DFT results

Calculations on Si replacing In (SiIn) in cubic In₂O₃ (In position of site symmetry S₆, defect charge +1, defect density 1E20/cm³, electron-phonon scattering not included) with PBEsol (partly with r2SCAN force constants) + T-matrix and Boltzmann transport (remark: the same calculation in r2SCAN missed its lab check on dopants that give free carriers) yield a phonon thermal conductivity at 300 K with the defect's mass mismatch but unchanged force constants of 12.3 W/m-K.

With HSE06 (partly with r2SCAN force constants) + T-matrix and Boltzmann transport, we obtain for a Li interstitial (Liᵢ) in MgO (defects of charge +1, ignoring scattering from mobile carriers) (remark: the same calculation in r2SCAN missed its lab check on dopants that give free carriers; the defect's scattering is probably a little low) a lattice thermal conductivity (LTC) with 1 × 10^17 defects/cm^3 at T = 300 K of 54.8 W/m-K, a κph (T = 300 K, n_def = 1 × 10¹⁸ cm⁻³) of 54.7 W/m-K, a κL at 300 K with 1 × 10¹⁹ defects/cm³ of 53.2 W/m-K, a lattice thermal conductivity (LTC) with 1 × 10^20 defects/cm^3 at T = 300 K of 43.3 W/m-K and a kL (300 K, defect conc. 1e21 cm⁻³) of 23.2 W/m-K.

With r2SCAN + T-matrix and Boltzmann transport, we obtain for Li replacing In (LiIn) in ZnInGaO₄ [R3m] (modeled as ordered, net charge -2 per defect, ignoring phonon scattering by free carriers, mean over all directions) (remark: this method missed its lab check on dopants that give free carriers; the defect's scattering is probably a little low; the real, disordered material conducts heat much less well; rough, as an atom is too loosely held to be harmonic) a lattice thermal conductivity (LTC) with 1 × 10^17 defects/cm^3 at T = 300 K of 24.8 W/m-K, a κph (T = 300 K, n_def = 1 × 10¹⁸ cm⁻³) of 24.7 W/m-K, a κL at 300 K with 1 × 10¹⁹ defects/cm³ of 24.0 W/m-K, a lattice thermal conductivity (LTC) with 1 × 10^20 defects/cm^3 at T = 300 K of 19.5 W/m-K and a kL (300 K, defect conc. 1e21 cm⁻³) of 9.98 W/m-K.

Calculations on Co replacing B (CoB) in zinc-blende BP [F4̄3m] (1 × 10²⁰ cm⁻³ defects in the +1 charge state, 1 unpaired electron each, excluding scattering by free carriers) with HSE06 (partly with r2SCAN force constants) + T-matrix and Boltzmann transport (remark: the same calculation in r2SCAN missed its lab check on dopants that give free carriers; leaves out scattering by the defect's spin or reorientation; rough, as its spin state depends on the k-points) yield a phonon thermal conductivity at 300 K with the defect's mass mismatch but unchanged force constants of 213 W/m-K and a phonon thermal conductivity at 300 K with defect-induced force-constant changes but no mass difference of 112 W/m-K.

Calculations on Sb on Si's site in zinc-blende GeSi [F-43m] (ordered model, charge +1, no free-carrier scattering, 1e20 defects/cm³) with HSE06 (partly with r2SCAN force constants) + T-matrix and Boltzmann transport (remark: the same calculation in r2SCAN missed its lab check on dopants that give free carriers; the real, disordered material conducts heat much less well) yield a phonon thermal conductivity at 300 K with the defect's mass mismatch but unchanged force constants of 60.2 W/m-K and a phonon thermal conductivity at 300 K with defect-induced force-constant changes but no mass difference of 108 W/m-K.

With HSE06 (partly with r2SCAN force constants) + T-matrix and Boltzmann transport, we obtain for Mg replacing C (MgC) in 3C-SiC [F4̄3m] (1E20 defects/cm3 of charge +4, Mg shifted off its lattice site (interstitial-like, adjacent vacancy), phonon scattering by carriers not included) (remark: the same calculation in r2SCAN missed its lab check on dopants that give free carriers; the defect's scattering is probably a little low; may not be converged in the phonon mesh; from a small supercell, whose images affect the defect strongly) a phonon thermal conductivity at 300 K with defect-induced force-constant changes but no mass difference of 185 W/m-K.

With r2SCAN + T-matrix and Boltzmann transport, we obtain for Al replacing Ga (AlGa) in beta-Ga₂O₃ (Ga(tet) site, q = 0, N_def = 1e20 cm⁻³, isotropic average) (remark: this method missed its lab check) a phonon thermal conductivity at 300 K with the defect's mass mismatch but unchanged force constants of 18.1 W/m-K and a phonon thermal conductivity at 300 K with defect-induced force-constant changes but no mass difference of 18.4 W/m-K.

With HSE06 (partly with r2SCAN force constants) + T-matrix and Boltzmann transport, we obtain for Mn on Ga's site in wurtzite GaN [P63mc] (neutral, 4 unpaired electrons, 1e20 defects/cm³) (remark: the same calculation in r2SCAN missed its lab check; leaves out scattering by the defect's spin or reorientation; from a small supercell, whose images affect the defect strongly) a phonon thermal conductivity normal to the c-axis at 300 K of 101 W/m-K and a phonon thermal conductivity parallel to the c-axis at T = 300 K of 89.3 W/m-K.